| Compound | Space group | Functional | Result |
|---|---|---|---|
| Hf2ON2 | P1, #1 | r2SCAN + spin-orbit coupling | spin splitting ΔEVB 25 meV; spin splitting of the conduction band 0.00 meV; spin-splitting parameter α of the conduction band 0.05 eV Å |
| Rb3SnS3 | C2/m, #12 | r2SCAN + spin-orbit coupling | spin splitting ΔEVB 0.00 meV; spin-splitting coefficient αVB 0.00 eV Å; spin splitting of the conduction band 0.00 meV; spin-splitting parameter α of the conduction band 0.00 eV Å |
| FrBi(SeO4)2 | R-3, #148 | r2SCAN + spin-orbit coupling | spin splitting ΔEVB 0.00 meV; spin-splitting coefficient αVB 0.00 eV Å; spin splitting of the conduction band 0.00 meV; spin-splitting parameter α of the conduction band 0.00 eV Å |
| CsCrUO6(OH)·H2O | P21/c | r2SCAN + spin-orbit coupling | spin splitting ΔEVB 0.00 meV; spin-splitting coefficient αVB 0.00 eV Å; spin splitting of the conduction band 0.00 meV; spin-splitting parameter α of the conduction band 0.00 eV Å |
| PtP4F12 | I-43m, #217 | r2SCAN + spin-orbit coupling | spin splitting ΔEVB 2 meV; spin splitting of the conduction band 0.00 meV |
| SrTa2O6 | Pnma | r2SCAN + spin-orbit coupling | spin splitting ΔEVB 0.00 meV; spin-splitting coefficient αVB 0.00 eV Å; spin splitting of the conduction band 0.00 meV; spin-splitting parameter α of the conduction band 0.00 eV Å |
| Tl3SrZn2F9 | P-3m1, #164 | r2SCAN + spin-orbit coupling | spin splitting ΔEVB 0.00 meV; spin-splitting coefficient αVB 0.00 eV Å; spin splitting of the conduction band 0.00 meV; spin-splitting parameter α of the conduction band 0.00 eV Å |
| C9H15N9OZn | Cc, #9 | r2SCAN + spin-orbit coupling | spin splitting ΔEVB 0.00 meV; spin splitting of the conduction band 1 meV |
| BiRh(SeO3)3 | P2_12_12_1, #19 | r2SCAN + spin-orbit coupling | spin splitting ΔEVB 21 meV; spin-splitting coefficient αVB 0.15 eV Å; spin splitting of the conduction band 150 meV; spin-splitting parameter α of the conduction band 0.69 eV Å |
| Li7O2Cl3 | I4/mmm, #139 | r2SCAN + spin-orbit coupling | spin splitting ΔEVB 0.00 meV; spin-splitting coefficient αVB 0.00 eV Å; spin splitting of the conduction band 0.00 meV; spin-splitting parameter α of the conduction band 0.00 eV Å |
| BaMgHF3 | Cmcm, #63 | r2SCAN + spin-orbit coupling | spin splitting ΔEVB 0.00 meV; spin-splitting coefficient αVB 0.00 eV Å; spin splitting of the conduction band 0.00 meV; spin-splitting parameter α of the conduction band 0.00 eV Å |
| ordered Ba1.5Ca0.5PaN3 | C2/m, #12 | r2SCAN + spin-orbit coupling | spin splitting ΔEVB 0.00 meV; spin-splitting coefficient αVB 0.00 eV Å; spin splitting of the conduction band 0.00 meV; spin-splitting parameter α of the conduction band 0.00 eV Å |
| CsLuP2S6 | P-1, #2 | r2SCAN + spin-orbit coupling | spin splitting ΔEVB 0.00 meV; spin-splitting coefficient αVB 0.00 eV Å; spin splitting of the conduction band 0.00 meV; spin-splitting parameter α of the conduction band 0.00 eV Å |
| Rb2TeOF4 | Cmcm, #63 | r2SCAN + spin-orbit coupling | spin splitting ΔEVB 0.00 meV; spin-splitting coefficient αVB 0.00 eV Å; spin splitting of the conduction band 0.00 meV; spin-splitting parameter α of the conduction band 0.00 eV Å |
| Rb3KNa2Br6 | C2/m, #12 | r2SCAN + spin-orbit coupling | spin splitting ΔEVB 0.00 meV; spin-splitting coefficient αVB 0.00 eV Å; spin splitting of the conduction band 0.00 meV; spin-splitting parameter α of the conduction band 0.00 eV Å |
| C6H3ONCl4 | P-1, #2 | r2SCAN + spin-orbit coupling | spin splitting ΔEVB 0.00 meV; spin-splitting coefficient αVB 0.00 eV Å; spin splitting of the conduction band 0.00 meV; spin-splitting parameter α of the conduction band 0.00 eV Å |